DFT results

Within ωB97X-D3(BJ), the gas-phase TaF₅ + SiH₃ → TaF₄ + SiH₃F abstraction transition state (along the doublet reaction coordinate) is found to have an absolute value of the imaginary frequency of 160 cm-1, an additional inter-reactant Ta–Si bond distance of 2.77 Å, a Mayer bond order of the extra tantalum–silicon bond connecting the two reactant fragments of 0.50, an overall charge on the first reactant's atoms by Hirshfeld (stockholder) partitioning of -0.13 e and a fragment spin population of reactant 1 of 0.53.